Computed values

crystal & space group & method & result \\
\hline
Mg$_2$Ru$_2$Sn & P4/mbm & r²SCAN & ε$_2$^inter(0.5 eV) 26; ε$_2$^inter(0.75 eV) 18; ε$_2$^inter(1 eV) 16; ε$_2$^inter(1.25 eV) 16; ε$_2$^inter(1.5 eV) 13; ε$_2$^inter(2 eV) 17 \\
Lu$_2$OsAg & Fm$\bar{3}$m & r²SCAN & ε$_2$^inter(0.5 eV) 2.1; ε$_2$^inter(0.75 eV) 5.8; ε$_2$^inter(1 eV) 22; ε$_2$^inter(1.25 eV) 44; ε$_2$^inter(1.5 eV) 27; ε$_2$^inter(2 eV) 12 \\
Ag$_2$AuZn$_4$ & Cmmm & r²SCAN & ε$_2$^inter(3 eV) 8.0; ε$_2$^inter(5 eV) 4.0 \\
Ti$_4$Co$_3$Rh & R$\bar{3}$m & r²SCAN & ε$_2$^inter(0.5 eV) 48; ε$_2$^inter(0.75 eV) 29; ε$_2$^inter(1 eV) 21; ε$_2$^inter(1.25 eV) 17; ε$_2$^inter(1.5 eV) 16; ε$_2$^inter(2 eV) 19 \\